Simulation summary

With r2SCAN meta-GGA, we obtain for Sc6BiSb3Te2 (C2, no. 5) an average bond length from Sb to its 6 closest atoms of 2.927 angstrom and an average bond length from Bi to its 6 closest atoms of 2.976 angstrom.

Calculations on Ca8BiSbTe4Br2 (C222, no. 21) with r2SCAN meta-GGA yield an average bond length from Sb to its 6 closest atoms of 3.106 angstrom.